Computed values

When the reaction HfCl4 → HfCl3* + Cl* on bare β-Mo2N(001) (1.44 nm² periodic slab model) is calculated with r2SCAN+rVV10 (remark: r2SCAN+rVV10's magnetism here may be an artefact; the slab has a lower form), the Hf-Cl distance at the transition state (a bond that the reaction breaks) is 4.32 Å, the lower bound on the transition state's imaginary frequency is 71 cm-1 and the zero-point correction to the transition-state energy (relative to the separated reactants) is 0.01 eV.